First-principles data

Calculations on the reaction Si-Si + CH3OH → Si-OCH3 + H-Si of one molecule with one Si-Si bond in a-Si:H supercell of composition H12Si108 (hydrogen atomic fraction 10%) (at one 2.47 Å bond picked for a low transition state, with the attacked Si bonded to 4 Si, and the leaving Si to 4 Si at angles of 102°, 104° and 135° to the bond, before the molecule comes) with r2SCAN+rVV10 (remark: a learned potential made the glass) yield a Bader charge on Si at the site of attack of 0.05 e and a leaving Si Bader charge of 0.11 e.
With r2SCAN+rVV10, we obtain for the reaction Si-OH + CH3OH → Si-OCH3 + H2O of one molecule with one Si-OH bond in SiO2 (amorphous, Si:OH = 6:1, model formula Si36O75H6) (at one 1.61 Å bond picked as typical, with the attacked Si bonded to 4 O, and the leaving O to 1 H and 1 Si at an angle of 122° to the bond, at the transition state) (remark: the glass is a bond-switching model; the highest of 2 saddles) a Bader charge on Si at the site of attack of 3.24 e, a leaving O Bader charge of -1.26 e, a net atomic charge of the molecule's O from Bader analysis of -1.38 e and a net Bader charge on the transferring H of 0.63 e.
Calculations on the reaction Si-O + NH3 → Si-NH2 + H-O of one molecule with one Si-O bond in amorphous SiO2 of low density (at one 1.61 Å bond picked as typical, with the attacked Si bonded to 4 O, and the leaving O to 2 Si at an angle of 146° to the bond, with the molecule beside it, before it reacts) with r2SCAN+rVV10 (remark: the glass is a bond-switching model; the starting state may be no true minimum) yield a Bader charge on Si at the site of attack of 3.26 e, a leaving O Bader charge of -1.64 e, a net atomic charge of the molecule's N from Bader analysis of -1.19 e and a net Bader charge on the transferring H of 0.40 e.